Formula & Space group & Case & Theory & Remark & Result \\
\hline
Ta3Nb5N8 (tantalum niobium nitride) & P-6m2 & P-6m2 order with 19% unlike pairs & MACE-MPA-0 (machine-learned potential) & - & volume 10.9 Å^3/atom \\
Zn2AlNS2 & Cmc21 & - & r²SCAN & - & volume 16.1 Å^3/atom \\
intermetallic PdAuCu3 & C2/c & +3% shear strain between [010] and [100] & DFT-LDA & - & density of states N(E) averaged over approximately EF ± 0.2 eV 0.302 states/eV per atom \\
C12H16Cl2AgN4O8 & P-1 & - & r²SCAN & doubtful: it includes the strain energy of another functional's geometry & heat of formation -0.13 eV/atom \\
ZrNbMo2Cr4C4 & I4mm & - & MS1 & - & density of states N(E) averaged over approximately EF ± 0.4 eV 0.596 states/eV per atom \\
PdPtSe2O6 & P-1 & -1% uniaxial strain along [001] & B1WC & - & computed band-gap energy 2.40 eV \\
NaGaAsH & P63mc & - & GGA-PBEsol & - & electron band mass 0.08 m_0 \\
intermetallic Mg5Pd3 & Cmmm & - & DFT-LDA & - & density of states N(E) averaged over approximately EF ± 0.2 eV 0.365 states/eV per atom \\
P4Te3 & R-3m & - & SevenNet-l3i5 (machine-learned potential) & doubtful: it relaxed to a cell whose proportions differ from the given one's by over 8% & wavenumber of the lowest-lying optical phonon at the Brillouin zone centre (negative if imaginary) -84.58 1/cm \\
intermetallic HfCo3 & Pm-3m & - & SevenNet-l3i5 (machine-learned potential) & - & wavenumber of the lowest-lying optical phonon at the Brillouin zone centre (negative if imaginary) 80.12 1/cm \\
Xe & Im-3m & - & DFT-LDA & - & energy relative to the face-centred cubic (fcc) structure 12.07 meV/atom \\
SnPb4SeTe4 & I4/mmm & - & r²SCAN & - & electron band mass 0.25 m_0 \\
intermetallic YNi4Ga2Al & R-3m & - & GGA-PBEsol & - & wavenumber of the lowest-lying optical phonon at the Brillouin zone centre (negative if imaginary) 89.48 1/cm \\
LaScAl2O6 (lanthanum scandium aluminum oxide) & P-3m1 & - & GGA-PBEsol & - & heat of formation -3.20 eV/atom \\
Y3IrAl3SnGe & P-6 & -0.75% uniaxial strain along [11-20] & HSE & - & computed band-gap energy 0.00 eV \\
intermetallic Sc5Pt4Ga & P4/mmm & - & HSE12s & - & computed band-gap energy 0.00 eV \\